DFT results

| Compound | Space group | Method | Unit-cell parameter a [Å] | Lattice parameter b [Å] | Unit-cell edge length c [Å] |
|---|---|---|---|---|---|
| Mn5Ca4Ge6 | No. 36 | DFT-PBE | 4.270 | 18.94 | 15.47 |